When a neutral phosphorus vacancy (V_P) (next to 4 Al) in ordered In0.5Al0.5P (space group P-4m2, #115) (pure-element reservoirs, 32-atom supercell) is calculated with PBEsol, the defect formation energy is 4.1 eV.

When a neutral gallium vacancy (V_Ga) (6-fold site) in β-gallium(III) oxide (30-atom supercell) is calculated with r2SCAN, the calculated width of the largest electronic gap close to E_F is 2.182 eV and the calculated electronic gap between occupied and empty levels is 0.468 eV. In experiments on undoped Ga2O3 (monoclinic, C2/m), the band gap is 4.9 eV.

We ran optB86b-vdW on the (10-10) surface of hexagonal gallium nitride (8.3 Å slab) (remark: doubtful: it includes the strain energy of another functional's geometry) and found that its specific surface energy is 1.9 J/m^2.

We ran PBEsol on the (001) surface of manganese ditelluride (space group Pa-3, #205) (6.3 Å slab) and found that its specific surface energy is 0.5 J/m^2.

When the (11-20) surface of Al2NP (space group P3m1, #156) (3.5 Å slab) is calculated with PBEsol+D3 (remark: doubtful: it includes the strain energy of another functional's geometry), the specific surface energy is 0.7 J/m^2.

We ran GFN1-xTB (tight binding) on a neutral Ge-on-Si antisite in SiGe (space group Iba2) (32-atom cell) and found that its electronic DOS in a window of about ±0.4 eV centered on the Fermi energy is 0.192 states/eV per atom.

When the (100) surface of Z-phase NbCrN (4.5 Å slab) is calculated with RPBE (remark: doubtful: it includes the strain energy of another functional's geometry), the specific surface energy is 3.0 J/m^2.

We ran PBEsol on NbHfV2O8 (space group C222, #21) and found that its avg. distance from V to its 6 NNs is 1.969 Å.

We ran r2SCAN on a neutral sulfur vacancy (V_S) (site 2 of 2) in Pt3S2Se4 (space group P3m1, #156) (36-atom supercell) and found that its electronic DOS in a window of about ±0.4 eV centered on the Fermi energy is 0.229 states/eV per atom.

When an arsenic-on-selenium substitution (As_Se) (site 3 of 3) in MoWSSe3 (space group P3m1, #156) (on 1 of 12 sublattice sites) is calculated with PBE+D3(BJ), the substitution energy is 1.5 eV.

We ran optB86b-vdW on a 2D slab of ordered WSe1.5Te0.5 (space group P2_1/m, #11) (1-layer) (remark: doubtful) and found that its VBM depth below vacuum is 5.3 eV.

We ran PBE+rVV10L on the (001) surface of rock salt barium selenide (13.1 Å slab) and found that its calculated min. direct gap is 1.776 eV. Measurements on bulk BaSe (NaCl structure, Fm-3m) find a smallest direct gap of 3.66 eV (2 K, at X).